Calculated properties

Ag2 Ga1 Zn1 (No. 119) by HSE06 hybrid DFT => calculated energy gap 0.00 eV
Bi1 Cd1 Li2 Mg1 Sb1 (No. 25), +1.8% shear, axes [001] and [100] by HSE06 hybrid DFT (remark: without LO-TO splitting) => maximum zone-center phonon frequency (no LO-TO splitting) 312 cm^-1
Bi4 Cd1 Ga4 Se1 (No. 160) by MACE-MPA-0 (machine-learned potential) => cell volume per atom 32.1 Å3/atom
Al5 Mo3 (No. 42) by HSE06 hybrid DFT => electronic density of states near the Fermi level (within about 0.2 eV) 0.507 states/eV per atom
Si2CSn (Fmm2), -1.5% biaxial strain in the (010) plane by HSE06 hybrid DFT => cell volume per atom 18.1 Å3/atom
Hg4SSeTe2 (P-42m), on the lattice of Cd4SSeTe2 by SCAN0 (remark: doubtful: the run may have ended in a false, metastable or unconverged electronic or spin state) => calculated energy gap 0.46 eV
Ag2CdSiTe4 (I-42m) by r2SCAN meta-GGA => formation energy per atom -0.22 eV/atom
Li2SiTeO6 (R3) by DFT (PBEsol) => second-order elastic constant C13 13.48 GPa, second-order elastic constant C33 106.5 GPa, second-order elastic constant C44 12.30 GPa, Poisson's ratio (Voigt–Reuss–Hill average) 0.302
Al2CrN3 (C2/m), on the lattice of Sc2CrN3 by HSE06 hybrid DFT => magnetic moment 0.00 μ_B/atom
Sr2IrCuN2 (Pmmm) by r2SCAN meta-GGA => calculated energy gap 0.00 eV
B8 Sc1 V3 (No. 191) by HSE06 hybrid DFT => calculated energy gap 0.00 eV
Be3 Hg2 Mg1 S6 (No. 8) by r2SCAN meta-GGA => cell volume per atom 19.0 Å3/atom
In5 Ru1 Y1 (No. 123) by r2SCAN meta-GGA => calculated density 7.926 g cm⁻³, mean nearest-neighbour (NN) spacing 2.884 Å, lattice parameter a 4.616 Å, unit-cell parameter c 7.514 Å, average distance from the Y site to its 12 nearest neighbors 3.251 Å
In2TeS (R3m) by r2SCAN meta-GGA => cell volume per atom 26.9 Å3/atom
Mo1 N6 Nb5 (No. 189) by rMS-RPBEl => electronic density of states near the Fermi level (within about 0.4 eV) 0.209 states/eV per atom
Cu2 In1 Ta1 (No. 225), +2% equibiaxial strain in (110) by r2SCAN meta-GGA => electronic density of states near the Fermi level (within about 0.2 eV) 0.443 states/eV per atom, average Fermi velocity 3.866 10⁵ m/s, strain energy 8.266 meV atom⁻¹, average of the two in-plane principal stresses (tension taken as positive) 4.317 GPa
Br4 C6 O6 Ru2 (No. 12), at a pressure of 2 GPa by PET-OMat-S+D3(BJ) (machine-learned potential) => cell volume per atom 17.5 Å3/atom
ZrPd2Mg (P63/mmc) by r2SCAN+rVV10 => cell volume per atom 17.7 Å3/atom
Al3 In1 P1 Sb3 (No. 160) by HSE12s => cell volume per atom 28.3 Å3/atom
Ba2 N2 Te1 (No. 12) by rev-vdW-DF2 => cell volume per atom 27.3 Å3/atom
Cu1 Ge2 Mn1 Y1 (No. 119) by HSE06 hybrid DFT => cell volume per atom 18.0 Å3/atom
NaBaAgGeSe4 (I-4) by HSE06 hybrid DFT => cell volume per atom 28.0 Å3/atom
Cd2HgSeTe2 (Cm) by DFT (PBEsol) => formation energy per atom -0.34 eV/atom
Al1 Mg1 Se1 Te3 Tl1 (No. 1) by r2SCAN meta-GGA => formation energy per atom -0.63 eV/atom
L12 FePd3 by EAM (force field) => lowest optical-branch frequency at the BZ center (negative for an imaginary mode) 134.7 cm^-1
Pb3 Se1 Te4 Zn2 (No. 160) by r2SCAN meta-GGA => calculated density 6.060 g cm⁻³, mean nearest-neighbour (NN) spacing 2.793 Å, lattice parameter a 4.285 Å, unit-cell parameter c 69.35 Å, average distance from the Pb site to its 4 nearest neighbors 3.178 Å
aluminum monosulfide (AlS) (No. 42) by DD-r2SCANH => calculated energy gap 2.86 eV
Ba3 S6 Ti2 (No. 139), -0.5% equibiaxial strain in (001) by HSE06 hybrid DFT (remark: doubtful) => average of the two in-plane principal stresses (tension taken as positive) -0.770 GPa
Al3P2As (Imm2), +1% biaxial strain in the (100) plane by DFT (PBEsol) => cell volume per atom 21.5 Å3/atom
Ba4Ge3O10 (I4/mmm), -0.75% uniaxial strain along [110] by rigid-ion Morse (force field) => strain energy 0.512 meV atom⁻¹, σ (uniaxial, tension positive) -1.702 GPa
H6 Na2 Pd1 (No. 225), ε_[001] = +3%, uniaxial by DFT (PBEsol) => calculated energy gap 2.63 eV
calcium chromate (CaCrO4) (No. 141) by DFT (PBEsol) => lowest optical-branch frequency at the BZ center (negative for an imaginary mode) 63.53 cm^-1, lattice thermal conductivity at 300 K, averaged over x, y and z 4.767 W m-1 K-1, phonon thermal conductivity κ_ph in the plane normal to c at 300 K 4.254 W m-1 K-1, c-axis κ_lat at 300 K 5.794 W m-1 K-1, average κ_L at 300 K (isotopically pure) 4.781 W m-1 K-1